First-principles data

Task: estimate the RPBE//rev-vdW-DF2 result for the reaction Al(iPr-amd)Cl* → Al(iPr-amd)* + Cl* on Al/Ni-terminated NiAl(110) (iPr-amd: N,N'-diisopropylacetamidinate) (remark: this method puts whole depositions too far uphill).
Answer: reaction energy at infinite separation of the adsorbed species 0.37 eV

Task: estimate the PBEsol (partly with r2SCAN force constants) + T-matrix and Boltzmann transport result for a cadmium-for-zinc substitution (Cd_Zn) in wurtzite zinc oxide (neutral, 1e20 defects/cm³) (remark: the same calculation in r2SCAN missed its lab check; the longest shear waves are probably too slow).
Answer: average rate of phonon scattering by defects at 0.5 THz 0.027 ns⁻¹ and average rate of phonon scattering by defects at 1 THz 0.54 ns⁻¹

Q: What does r²SCAN give for a single H substituting for one O in amorphous Ga–Zn oxide of composition Ga:Zn = 5:1 (charge -1, with H bonded to Ga at 1.54 Å, Ga at 2.07 Å, and 2.55 Å from the nearest O) (remark: a learned potential made the glass; this method's wavenumbers just missed their lab check)?
A: The frequency of the highest harmonic H mode is 2015 1/cm and the Bader charge on H is -0.46 e.

Q: What does r2SCAN with semicore states give for an O atom (bonded to 4 In at 2.12 to 2.28 Å) in amorphous InGaO_x (In/Ga = 2/1) (defect-free, quenched sample 1) (remark: such values missed their lab check; a learned potential made the glass)?
A: The ¹⁷O C_Q is 1.54 MHz.

Q: What does rev-vdW-DF2 give for cyclopentadiene on the Mo(321) surface (remark: this method missed its lab check)?
A: The Ead (negative = bound) is -2.61 eV and the energy of formation from CH4(g) and H2(g) is 3.39 eV.

Task: estimate the rev-vdW-DF2//r2SCAN+rVV10 result for the reaction GeH4(g) → GeH3* + H* (dissociative adsorption) at two neighbouring atoms of a step's edge (bare Si and bare Si) on otherwise H-covered 4H-SiC(000-1) with bilayer steps (2.62 nm² cell) (remark: r2SCAN+rVV10 missed its lab check on barriers; a barrierless path may exist; a spin crossing wasn't calculated; its electronic state is in doubt).
Answer: reverse barrier 2.79 eV

Q: What does DD-PBE0 give for F_O in amorphous In-Ga-Zn-O (In:Ga:Zn = 1:3:6) (at an O site originally bonded to Ga at 1.82 Å, Ga at 1.90 Å, Zn at 2.02 Å, Fermi level at the conduction band minimum, against ½F2 and ½O2) (remark: a learned potential made the glass; not checked against measurements; one site in one model)?
A: The ΔEf (charge +1) is -0.36 eV.

Q: What does HSE06 give for a manganese-for-lanthanum substitution (Mn_La) in hexagonal lanthanum oxide (net spin 3 μB at charge +1 and 4 μB at charge 0, in a metastable form at charge 0) (remark: one charge is never the lowest (negative U))?
A: The transition level ε(0/+) measured from the VBM is 1.68 eV and the donor ionization energy (0/+) is 3.56 eV.

Task: estimate the B3LYP-D4/C-PCM result for H3O⁺-mediated hydrolysis of the Si–O bond of the SiO_xN_y model cluster Si(NH2)3-OSiH3 in water (3 further explicit waters, etchant at 1 mol/L, associative path) (remark: this method missed its lab check; probably overstates the barrier, as another protonated group would leave first).
Answer: Gibbs free energy increase at 25 °C between the two points that define the ωB97M-V barrier 101.9 kJ mol⁻¹

Task: estimate the LAK on r2SCAN geometries result for an O atom (bonded to 2 In and 1 Zn; 3.29 Å from the defect) at an O vacancy holding one H (charge +1; as H on metal; the missing O was bonded to 1 In, 1 Ga and 2 Zn; nearest metals Ga at 1.8 Å, Zn at 2.0 Å, In at 2.1 Å, Zn at 2.7 Å and Zn at 3.0 Å) in amorphous oxide with a metal composition of In:Ga:Zn = 5:1:6 (remark: such values missed their lab check; a learned potential made the glass).
Answer: ¹⁷O C_Q 4.10 MHz

Task: estimate the ωB97M-V//PBE0-D3(BJ) result for the gas-phase reaction HfCl3(OMe) → HfCl2(OMe) + Cl (remark: not checked against measurements).
Answer: BDE at 298 K 511.3 kJ mol⁻¹, reaction free energy at 298 K and 1 bar 465 kJ mol⁻¹, reaction free energy at 500 K and 1 bar 433 kJ mol⁻¹ and reaction free energy at 700 K and 1 bar 401 kJ mol⁻¹

Task: estimate the ωB97M-V//r2SCAN+rVV10 result for SiMe3(NHSiMe3) adsorbed on bare amorphous InGaZnO4 (coverage 0.86 per nm², intact) (remark: not checked against measurements; one small patch, and a learned potential made the glass; a bond of the surface opens).
Answer: energy of adsorption, negative when adsorption is favorable -2.28 eV

Task: estimate the HSE06-D3(BJ) on r2SCAN+rVV10 geometries result for a pristine freestanding hexagonal SiO2 bilayer with one NH3 molecule on it (remark: r2SCAN+rVV10 missed its lab check on the few such cases measured; partly strain, at r2SCAN+rVV10's lattice constant).
Answer: energy of the penetration transition state with respect to the free gas 0.90 eV, energy difference between the permeation transition state and the physisorbed state 1.04 eV and maximum energy along the penetration path relative to the in-pore well 0.92 eV

Q: What does scalar-relativistic r2SCAN give for an isolated pair of neutral Al and Mo atoms (lowest electronic state found, spin-unrestricted)?
A: The number of excess majority-spin electrons at a distance of 2 Å is 5.

Task: estimate the RPBE result for a single ruthenium adatom at the Ge-substituted A step (square microfacet) of Ru(0001), Ge in every third edge site (remark: functionals disagree on its spin; the added element's arrangement is assumed).
Answer: E_step − E_terrace (adatom at the lower step edge) -1.009 eV

Task: estimate the ωB97X-D3(BJ) result for gaseous SnH3I⁺ (doublet, cation of: trihydridoiodotin).
Answer: charge on the Sn atom from Hirshfeld population analysis (HPA) 0.57 e, Hirshfeld charge on each H atom -0.02 e, charge on the I atom from Hirshfeld population analysis (HPA) 0.48 e, Hirshfeld ρs(Sn) 0.02, Hirshfeld Nα − Nβ for each H atom 0.00 and Hirshfeld ρs(I) 0.96

Q: What does r2SCAN+rVV10 give for a 4-atom ruthenium cluster on the bare (0001) face of β-Si3N4 (lowest flat-lying form) (remark: the surface is metastable, as it has a lower form)?
A: The shortest intracluster Ru–Ru distance is 2.24 Å, the closest contact with a surface N atom is 1.95 Å, the sum of the Bader charges of the cluster atoms is -0.04 e, the total Hirshfeld spin moment of the cluster is 0.0 μ_B and the metal–support adhesion energy of the whole cluster, with the free cluster held in its adsorbed shape (positive if bound) is 13.80 eV.

Q: What does ωB97M-V/SMD//B3LYP-D4 with no outer waters and a literature proton hydration energy give for the aqueous-phase ligand substitution step [HfCl(OH)5]²⁻ + H⁺ + Cl⁻ ⇄ [HfCl2(OH)4]²⁻ + H2O (remark: not checked against measurements, and ωB97M-V/SMD's mean absolute error on binding constants is 8.1 log units)?
A: The log K value for the reaction at 25 °C is 11.6 and the standard Gibbs free energy of reaction at 25 °C is -66.4 kJ mol⁻¹.

Q: What does CCSD(T)//ωB97X-D3(BJ) give for the gas-phase dissociative electron attachment e⁻ + RhBr(CO) → Rh(CO) + Br⁻ (remark: not checked against measurements)?
A: The 0 K thermochemical threshold energy is -0.50 eV.

Q: What does r2SCAN-D4//PBE0-D3(BJ) give for the gas-phase reaction AlMe2F → AlMeF + Me (remark: not checked against measurements)?
A: The BDE at 298 K is 322.5 kJ mol⁻¹.

Task: estimate the r2SCAN+rVV10//rev-vdW-DF2 result for the reaction SiH4* → SiH3* + H* on Co/Si-terminated CoSi(100) precovered with 20.5 Co per nm² (1.17 nm² cell) (remark: the same calculation in rev-vdW-DF2 missed its lab check on clean surfaces' barriers; the energy of spin polarization is rev-vdW-DF2's; it may split as it lands; the barrier may be too low, as DFT didn't follow the whole path; the slab's lower magnetic state isn't used).
Answer: energy barrier for the surface reaction from the adsorbed initial state 0.04 eV

Q: What does rev-vdW-DF2 give for the reaction Rh(acac)(cod)* → Rh(cod)* + acac* on Rh(111) precovered with 0.6 acac per nm² (1.57 nm² cell, acac: acetylacetonate, cod: 1,5-cyclooctadiene) (remark: this method missed its lab check on clean surfaces' barriers; DFT didn't follow the whole path)?
A: The energy barrier for the surface reaction from the adsorbed initial state is 0.34 eV and the Ea,app (from the gas-phase reactant) is -2.31 eV.

Q: What does r²SCAN give for He interstitial at the (111) intrinsic stacking fault in aluminum arsenide (AlAs) [F-43m, No. 216] (charge 0) (remark: not checked against measurements)?
A: The segregation energy for the most stable site in the planar fault, with negative values meaning binding is -0.185 eV.

Task: estimate the B2GP-PLYP-D3(BJ)//ωB97X-D3(BJ) result for the SiF2⁺ + I + 2e⁻ channel in electron ionization of gaseous SiF2I (remark: not checked against measurements).
Answer: 0 K thermochemical threshold energy 11.83 eV

Q: What does HSE06 give for the aluminum–vacancy pair (Va_Si–Al_Si) in c-silicon (net spin 0 μB at charge +1 and 1 μB at charge 0)?
A: The transition level ε(0/+) measured from the VBM is 0.22 eV and the donor ionization energy (0/+) is 0.91 eV.

Task: estimate the binary-encounter-Bethe (BEB) theory on Hartree-Fock orbitals with an ωB97M-V threshold result for gaseous SiF(OSiH3) (name: fluoro(siloxo)silicon) (remark: not checked against measurements).
Answer: ⟨σ_ion v⟩ for Maxwellian electrons at kT_e = 2 eV 1.6e-16 m³/s, ⟨σ_ion v⟩ for Maxwellian electrons at kT_e = 3 eV 1.4e-15 m³/s, ⟨σ_ion v⟩ for Maxwellian electrons at kT_e = 5 eV 9.9e-15 m³/s and ⟨σ_ion v⟩ for Maxwellian electrons at kT_e = 10 eV 5.5e-14 m³/s

Q: What does rev-vdW-DF2 on r2SCAN+rVV10 geometries give for isolated Hf atom on substrate-free 1H-MoS2 single layer with a through-thickness S divacancy, one S atom missing from each face at the same lateral site (remark: not checked against measurements)?
A: The penetration barrier through the sheet from the landing site is 3.93 eV.

Task: estimate the r²SCAN result for O vacancy with 2 added H atoms near the amorphous Al2O3/amorphous InGaZnO4 interface (1.5 Å into the amorphous InGaZnO4 from interface 1) (remark: one site in one model; a nearby site is lower; a lower state of another sort isn't counted; a lower structure may be missing; the passivant doesn't stay bonded at the defect; includes a wider rearrangement of the stack; not checked against measurements).
Answer: energy released on binding 2 free H atoms, for EF = E_VBM of amorphous InGaZnO4 8.93 eV, energy required to remove 2 H as free atoms, with EF at the mid-gap of amorphous InGaZnO4 7.42 eV and energy released on binding 2 free H atoms, for EF = E_CBM of amorphous InGaZnO4 5.91 eV

Task: estimate the PBE0-D3(BJ)//ωB97X-D3(BJ) result for the vapor-phase oxidative addition (OA) step Pt(CH3)2 + SiH2Cl2 → Pt(SiH2Cl)(CH3)2Cl (remark: the same calculation in ωB97M-V missed its lab check on transition metals' reaction enthalpies).
Answer: molar reaction enthalpy ΔrH at T = 298 K -88.3 kJ mol⁻¹

Q: What does r2SCAN+rVV10 give for a surface Hf atom (bonded to 7 O; 1.8 Å below the adsorbate-free surface's top heavy atom) beside intact adsorbed TaCl5 on hydroxyl-covered monoclinic HfO2(-111) with OH densities of 2.3 nm⁻² (terminal) and 2.3 nm⁻² (bridging) (coverage 0.76 per nm²) (remark: a bond of the surface opens)?
A: The d_min(Hf–O) is 2.05 Å and the longest Hf-O bond distance is 2.26 Å.

Q: What does scalar-relativistic r2SCAN give for an isolated pair of neutral Ga and Lu atoms (lowest electronic state found)?
A: The energy separation of the two lowest-lying electronic configurations found at an internuclear distance of 2 Å is 0.27 eV, the energy separation of the two lowest-lying electronic configurations found at an internuclear distance of 2.2 Å is 0.68 eV and the energy separation of the two lowest-lying electronic configurations found at an internuclear distance of 2.4 Å is 0.83 eV.

Task: estimate the DLPNO-CCSD(T)/CBS//B3LYP-D4 plus ωB97M-V/SMD solvation with no outer waters result for the aqueous equilibrium [TeO(OH)5]⁻ + C6H6O2 ⇌ [TeO(C6H4O2)(OH)3]⁻ + 2 H2O (ligand, in any protonation state: catecholate) (remark: not checked against measurements, and ωB97M-V/SMD's mean absolute error on binding constants is 8.1 log units).
Answer: log K value for the reaction at 25 °C 6.5